compound & symmetry & method & result \\
\hline
Mn$_2$Sr$_3$O$_7$ & I4/mmm & r²SCAN+U & average on-site IFC (Sr) 134 N/m; average on-site IFC (Mn) 366 N/m; average on-site IFC (O) 169 N/m \\
BeCdS$_2$ & Pna2$_1$ & r²SCAN & average on-site IFC (Cd) 102 N/m; average on-site IFC (Be) 124 N/m; average on-site IFC (S) 154 N/m \\
NiSnF6 & R-3 & r²SCAN+U & average on-site IFC (Ni) 229 N/m; average on-site IFC (Sn) 559 N/m; average on-site IFC (F) 145 N/m \\
BaGa$_2$O$_4$ (barium gallate) & Cc & r²SCAN & average on-site IFC (Ba) 108 N/m; average on-site IFC (Ga) 363 N/m; average on-site IFC (O) 217 N/m \\
NaFeSe$_2$O$_8$ & C2/m & r²SCAN+U & average on-site IFC (Na) 36 N/m; average on-site IFC (Fe) 238 N/m; average on-site IFC (Se) 924 N/m; average on-site IFC (O) 267 N/m \\
AgB$_2$S$_4$O$_{16}$ & P$\bar{1}$ & r²SCAN & average on-site IFC (Ag) 174 N/m; average on-site IFC (B) 468 N/m; average on-site IFC (S) 1235 N/m; average on-site IFC (O) 410 N/m \\
CsNiF$_3$ (caesium nickel fluoride) & R$\bar{3}$m & r²SCAN+U & average on-site IFC (Cs) 47 N/m; average on-site IFC (Ni) 220 N/m; average on-site IFC (F) 92 N/m \\
SrCu3Ru4O12 & Im-3 & r²SCAN & average on-site IFC (Sr) 132 N/m; average on-site IFC (Cu) 250 N/m; average on-site IFC (Ru) 398 N/m; average on-site IFC (O) 197 N/m \\
ZnBa$_2$S$_3$ & Pnma & r²SCAN+rVV10 & average on-site IFC (Ba) 76 N/m; average on-site IFC (Zn) 98 N/m; average on-site IFC (S) 91 N/m \\
Pd$_3$Li$_4$KF$_{12}$ & Im$\bar{3}$ & r²SCAN & average on-site IFC (K) 60 N/m; average on-site IFC (Li) 44 N/m; average on-site IFC (Pd) 399 N/m; average on-site IFC (F) 116 N/m \\
PdMgF$_6$ & R$\bar{3}$ & r²SCAN & average on-site IFC (Mg) 165 N/m; average on-site IFC (Pd) 794 N/m; average on-site IFC (F) 161 N/m \\
Sr4IrO6 & R-3c & r²SCAN & average on-site IFC (Sr) 123 N/m; average on-site IFC (Ir) 566 N/m; average on-site IFC (O) 140 N/m \\
α-strontium metasilicate & - & r²SCAN & average on-site IFC (Sr) 116 N/m; average on-site IFC (Si) 759 N/m; average on-site IFC (O) 306 N/m \\
MoCu$_2$Se$_4$ & I$\bar{4}$2m & r²SCAN+rVV10 & average on-site IFC (Cu) 103 N/m; average on-site IFC (Mo) 405 N/m; average on-site IFC (Se) 151 N/m \\
BaAs$_2$O$_6$ & P6$_3$/mcm & r²SCAN & average on-site IFC (Ba) 108 N/m; average on-site IFC (As) 580 N/m; average on-site IFC (O) 267 N/m \\
AlCa$_3$P$_3$ & Pnma & r²SCAN & average on-site IFC (Ca) 83 N/m; average on-site IFC (Al) 146 N/m; average on-site IFC (P) 117 N/m \\